Computed values

Ru interstitial in a-GeSe, q = +3, ensemble mean over amorphous models, lowest-energy site in each | r2SCAN (remark: this method missed its lab check; a learned potential made the glass; charge or spin leaves the guest in some cells) | d_min(Ru–X), X = any neighbouring atom: 2.33 Å